Calculated properties

At the RPBE-D3(0) on r2SCAN+rVV10 geometries level, isolated N₂ molecule on an unsupported 1H-MoS₂ monolayer containing a vacancy of one Mo together with all six of its S neighbours (remark: r2SCAN+rVV10 missed its lab check on the few such cases measured; the empty opening is metastable; one such state, which may not be the lowest) shows an energy relative to the free gas (chemisorbed) of -1.71 eV.